Computed values

Formula & Case & Method & Remark & Result \\
\hline
clean TiN(100) & RuO4 adsorbed on a full inhibitor layer of hexanethiol (bound by HexSH → C6H13S* + ½ H2; 5.6 per nm²), 1.78 nm² surface unit cell & optB88-vdW//r2SCAN+rVV10 & not checked against measurements & molecular adsorption energy (negative if bound) -0.59 eV \\
clean Ru(0001) surface & reaction [C6H5O3P]H* + Ru(EtCp)2 → [C6H5O3P]Ru(EtCp)* + EtCpH (Ru(EtCp)2 = bis(ethylcyclopentadienyl)ruthenium) at a full inhibitor layer of phenylphosphonic acid (bound by PhPO3H2 → PC6H6O3* + ½ H2; 1.9 per nm²), 10 Pa gas pressure, 1.57 nm² cell & transition-state theory on optB88-vdW//r2SCAN+rVV10 & not checked against measurements; from a constrained structure, not a true saddle; with estimated vibrations & Arrhenius parameter E$_{a}$ for the rate constant from the adsorbed state at 250 °C 0.78 eV; common logarithm of the forward reaction rate coefficient (per second, from the adsorbed state) at 250 °C 5.3; log10 of the rate constant of the reverse reaction in s⁻¹ at 250 °C 7.5; log10(r$_{fwd}$ / s⁻¹) per site at 250 °C, reverse reaction neglected 2.1 \\
clean Mo(110) surface & reaction [C6H13S]* + MoCl5 → Cl* + [C6H13S]MoCl4* at a full inhibitor layer of hexanethiol (bound by HexSH → C6H13S* + ½ H2; 5.9 per nm²), less one molecule per cell,, 10 Pa gas pressure, 1.54 nm² cell & transition-state theory on rev-vdW-DF2//r2SCAN+rVV10 & not checked against measurements; from a constrained structure, not a true saddle; the adsorbed precursor is ionized, so this holds only at about one per cell; the reference layer relaxed to a lower form; the top may be a constrained point on the way into the layer; with estimated vibrations & common logarithm of the forward reaction rate coefficient (per second, from the adsorbed state) at 400 °C 3.1 \\
clean W(110) surface & reaction [C6H6N]* + HfCp2Me2 → Me* + [C6H6N]Hf(C5H5)2Me* (HfCp2Me2 = bis(cyclopentadienyl)dimethylhafnium) at a full inhibitor layer of aniline (bound by aniline → C6H6N* + ½ H2; 2.7 per nm²), 10 Pa gas pressure, 1.48 nm² cell & transition-state theory on rev-vdW-DF2//r2SCAN+rVV10 & not checked against measurements; from a constrained structure, not a true saddle; with estimated vibrations & log10 of the rate constant of the reverse reaction in s⁻¹ at 250 °C 9.6 \\
amorphous WO$_{3}$ with 4.1 × 10¹⁴ OH/cm² (model of W native oxide) & reaction O-H* + HfCl4 → O-HfCl3* + HCl at a full inhibitor layer of trimethoxy(propyl)silane (bound by Si(nPr)(OMe)3 + H* → SiC5H13O2* + CH4O; 2.0 per nm²), less one molecule per cell,, 1.46 nm² surface unit cell & r2SCAN+rVV10 & an unconfirmed saddle; one patch of a glass that a learned potential made & H–Cl distance between the reacting atoms in the transition state 1.50 Å; Hf–O distance between the reacting atoms in the transition state 2.15 Å; O–H distance between the reacting atoms in the transition state 1.26 Å; Hf–Cl distance between the reacting atoms in the transition state 2.84 Å \\
a-Si$_{3}$N$_{4}$ with 4.3 F/nm² and 4.3 NH/nm² & reaction N-H* + Ru(PhEt)(Et-chd) → N-Ru(PhEt)(Et-chd·H)* (Ru(PhEt)(Et-chd) = (1-ethyl-1,4-cyclohexadiene)(ethylbenzene)ruthenium), 10 Pa gas pressure, 1.16 nm² cell & transition-state theory on r2SCAN+rVV10 & this method missed its lab check on sticking probabilities; a lower path may exist; crowded by its periodic images; its edge-sharing tetrahedra may be unusually reactive; one patch of a glass that a learned potential made; the saddle may be that of another motion; the slab has a lower form; with estimated vibrations & lg(A/s⁻¹) for the forward reaction of the adsorbed reactant, T = 250 °C 12.6; common logarithm of the forward reaction rate coefficient (per second, from the adsorbed state) at 250 °C -3.7 \\
pristine cubic TaN(100), distorted & reaction HfCl4 → HfCl3* + Cl* at a full inhibitor layer of acetic acid (bound by AcOH → C2H3O2* + ½ H2; 5.2 per nm²), 1.54 nm² surface unit cell & r2SCAN+rVV10 & the ideal slab's distortion is peculiar to this cell & Hf–Cl distance between the reacting atoms in the transition state 3.25 Å; Hf–Ta distance between the reacting atoms in the transition state 3.61 Å; Cl–Ta distance between the reacting atoms in the transition state 2.45 Å \\
amorphous HfO2 with 6.7 OH per nm² & reaction O-H* + Hf(NMe2)4 → O-Hf(NMe2)3* + HNMe2 (Hf(NMe2)4 = tetrakis(dimethylamido)hafnium) at a full inhibitor layer of isopropanol (bound by iPrOH + OH* → C3H7O* + H2O; 5.0 per nm²), less one molecule per cell,, 1.19 nm² cell, gas at 10 Pa & transition-state theory on r2SCAN+rVV10 & not checked against measurements; one patch of a glass that a learned potential made; with estimated vibrations & log₁₀ of the net reaction rate per surface site (s⁻¹) at 150 °C, side reactions ignored -26.3; log₁₀ of the net reaction rate per surface site (s⁻¹) at 250 °C, side reactions ignored -22.3; log₁₀ of the net reaction rate per surface site (s⁻¹) at 350 °C, side reactions ignored -19.6 \\
wurtzite-structure (B4) CoO(0001) with 5.7 bridging OH per nm², standing in for the native oxide of cobalt & reaction Ru(tmm)(CO)3 → C7H5O3Ru* + H* (by C-H scission, and then H2O leaves to the gas; Ru(tmm)(CO)3 = tricarbonyl(trimethylenemethane)ruthenium) at a full inhibitor layer of 3-hexyne (bound by hexyne + H* → C6H11*; 2.8 per nm²), less one molecule per cell,, 1.40 nm² surface unit cell & HSE06-D3(BJ)//r2SCAN+rVV10 & not checked against measurements; from a constrained structure, not a true saddle; the highest top is that of the by-product's leaving; the true top may be higher & saddle-point energy relative to the isolated reactants 1.43 eV; ΔE‡ (from the adsorbed state) 2.11 eV; energy of an earlier top, at which the bonds change (relative to the separated reactants) 0.51 eV \\
amorphous MoO$_{3}$ slab with a surface OH density of 4.1 per nm², modeling the native oxide on molybdenum & tricarbonyl(trimethylenemethane)ruthenium adsorbed on a full inhibitor layer of bis(dimethylamino)dimethylsilane (bound by SiMe2(NMe2)2 + H* → SiC4H12N* + C2H7N; 2.0 per nm²), 10 Pa gas pressure, 1.46 nm² cell & transition-state theory on optB88-vdW//r2SCAN+rVV10 & not checked against measurements; one patch of a glass that a learned potential made; with estimated vibrations & base-10 logarithm of the equilibrium fractional coverage of the intact adsorbate at 250 °C, without reactions -7.2 \\
dried a-SiO$_{2}$ with strained, exposed Si sites and 1.4 free OH/nm² & reaction Ru(EtCp)2 → RuC14H17* + H* (Ru(EtCp)2 = bis(ethylcyclopentadienyl)ruthenium) at a full inhibitor layer of aniline (bound by aniline → C6H6N* + H*; 1.4 per nm²), less one molecule per cell,, 10 Pa gas pressure, 1.45 nm² cell & transition-state theory on HSE06-D3(BJ)//r2SCAN+rVV10 & not checked against measurements; an unconfirmed saddle; one patch of a glass that a learned potential made; the slab has a lower form; with estimated vibrations & log10 of the rate constant of the reverse reaction in s⁻¹ at 250 °C -5.2; log10 of the reaction probability at 250 °C -4.5 \\
clean Cu(111) surface & reaction Hf(OiPr)4 → C12H27HfO4* + H* (by C-H scission; Hf(OiPr)4 = tetraisopropoxohafnium), 10 Pa gas pressure, 1.48 nm² cell & transition-state theory on rev-vdW-DF2//r2SCAN+rVV10 & this method missed its lab check on sticking probabilities; assumes that the H is carried off & log₁₀ of the net reaction rate per surface site (s⁻¹) at 150 °C, side reactions ignored 2.3; log₁₀ of the net reaction rate per surface site (s⁻¹) at 250 °C, side reactions ignored 1.7; log₁₀ of the net reaction rate per surface site (s⁻¹) at 350 °C, side reactions ignored 0.9; log₁₀ of the net reaction rate per surface site (s⁻¹) at 450 °C, side reactions ignored 0.3 \\
clean Rh(111) surface & reaction Ru(tmm)(CO)3 → C7H5O3Ru* + H* (by C-H scission; Ru(tmm)(CO)3 = tricarbonyl(trimethylenemethane)ruthenium) at a full inhibitor layer of aniline (bound by aniline → C6H6N* + ½ H2; 3.0 per nm²), 10 Pa gas pressure, 0.99 nm² cell & transition-state theory on rev-vdW-DF2//r2SCAN+rVV10 & not checked against measurements; its electronic state is in doubt; r2SCAN+rVV10's magnetism here may be an artefact; with estimated vibrations & Arrhenius parameter E$_{a}$ for the rate constant from the adsorbed state at 250 °C 1.77 eV; common logarithm of the forward reaction rate coefficient (per second, from the adsorbed state) at 250 °C -5.8; log10 of the rate constant of the reverse reaction in s⁻¹ at 250 °C 9.3; log10 of the reaction probability at 250 °C -18.1 \\
GaN(0001), with OH on three in four of the top Ga atoms and H2O on the rest & reaction O-H* + MoF6 → O-MoF5* + HF, 1.05 nm² cell, gas at 10 Pa & transition-state theory on HSE06-D3(BJ)//r2SCAN+rVV10 & not checked against measurements; the polar slab has an unscreened field; the slab has a lower form & E$_{a}$,des of the gaseous product at 250 °C (Arrhenius) 0.84 eV; log10 of the first-order rate constant for desorption of the gaseous product in s⁻¹ at 250 °C 9.1 \\
bare CoSi2(111), ending in a Si-Co-Si trilayer & reaction [C4H9S]* + HfCl4 → Cl* + [C4H9S]HfCl3 at a full inhibitor layer of butanethiol (bound by BuSH → C4H9S* + H*; 3.6 per nm²), 1.10 nm² cell, gas at 10 Pa & transition-state theory on rev-vdW-DF2//r2SCAN+rVV10 & not checked against measurements; from a constrained structure, not a true saddle; with estimated vibrations & log₁₀ of the net reaction rate per surface site (s⁻¹) at 150 °C, side reactions ignored -5.9; log₁₀ of the net reaction rate per surface site (s⁻¹) at 250 °C, side reactions ignored -4.8; log₁₀ of the net reaction rate per surface site (s⁻¹) at 350 °C, side reactions ignored -4.0 \\
clean Co(0001) surface & reaction Co(CO)3(NO) → O* + C3CoNO3*, 10 Pa gas pressure, 0.84 nm² cell & transition-state theory on rev-vdW-DF2//r2SCAN+rVV10 & this method missed its lab check on sticking probabilities; with estimated vibrations & Arrhenius parameter E$_{a}$ for the rate constant from the adsorbed state at 250 °C 0.56 eV; common logarithm of the forward reaction rate coefficient (per second, from the adsorbed state) at 250 °C 7.4; log10 of the rate constant of the reverse reaction in s⁻¹ at 250 °C -10.0; log10 of the reaction probability at 250 °C 0.0 \\